Calculations on a (101) slab of Zr2PdZn2 (P4/mbm) (10.0 Å thin film) with PBEsol yield a work function of 3.68 eV.

Calculations on a (010) slab of GeSi5 (P2_1/m) (3.9 Å slab, dangling bonds saturated with H) with r2SCAN yield a surface energy relative to the bulk and H2 molecules of 0.162 J/m².

Calculations on HfZr3O8 (P422) with TM yield an electron effective mass of 0.93 electron masses.

Calculations on indium at the zinc position in CdZnGeO4 (Imma) (site fraction 1/4) with r2SCAN yield a lattice constant a of 6.002 Å, a lattice constant b of 6.245 Å, a lattice constant c of 8.906 Å, a mean distance from the doped site to its 6 nearest neighbours of 2.179 Å and a change in volume per atom of 3.260 %.

Calculations on lithium at the tin position (next to 3 S and 3 Te) in Pb4Sn2S3Te3 (P3m1) (site fraction 1/6) with r2SCAN yield a substitution energy of -1.33 eV.

With SOGGA11, we obtain for Al2SnI6 (R3) (remark: doubtful: it includes the strain energy of another functional's geometry) a formation energy of -0.51 eV per atom.

Calculations on neutral platinum on the tantalum site (8-fold site) in Ta8Pt (I4/mmm) (Ta-rich case, periodic cell with 27 atoms) with r2SCAN yield a formation energy of 1.30 eV.

With r2SCAN, we obtain for ScPtSn (P-62m) a reflectance at 589 nm of 49.93 %, a refractive index at 589 nm of 4.316, an extinction coefficient at 589 nm of 2.495, a refractive index at 193 nm of 1.599 and an extinction coefficient at 193 nm of 2.280.

With r2SCAN, we obtain for MgLaNS (Pmc2_1) a volume of 19.8 Å³ per atom.

With PBEsol+SOC, we obtain for a (100) slab of GdZnAsO (P4/nmm) (5.9 Å thin film) a largest spin moment on one atom of 6.723 μB and a largest orbital moment on one atom, in size of 0.041 μB.

Calculations on a neutral Rh-on-Ir antisite in Ti4IrRh (P4/mmm) (24-atom cell, from the pure elements) with vdW-DF-cx (remark: doubtful: it includes the strain energy of another functional's geometry) yield a formation energy of 0.29 eV.

With LDA, we obtain for TiCr2 (Fd-3m) a density of states within about 0.4 eV of the Fermi level of 0.710 states/eV per atom.

With r2SCAN, we obtain for silicon at the gallium position (next to 4 N) in Ga3N2As (P6_3mc) (site fraction 1/24) (remark: doubtful) a substitution energy of 0.47 eV.

With r²SCAN+SOC, we obtain for Heusler ScCu2Ga (Fm-3m) a density of states within about 0.2 eV of the Fermi level of 0.318 states/eV per atom and a mean Fermi velocity of 6.446 10⁵ m/s.

Calculations on Ti3MoCo2 (Cmmm) with PBEsol yield a magnetic moment of 0.05 μB per atom.

Calculations on RbVN2 (Fd-3m) with DSH yield a calculated widest gap near the Fermi level of 1.500 eV and a calculated gap between filled and empty levels of 1.500 eV.